First-principles data

PBEsol predicts that a 2D sheet of CdSn3O4 (remark: doubtful) has a directional harmonic mean hole mass ⟨1/mh*⟩⁻¹ of 3.772 m0. PBEsol predicts that MnRh2Ti (Fm-3m, cubic) (remark: doubtful) has an average band velocity magnitude at EF of 3.608 10⁵ m/s.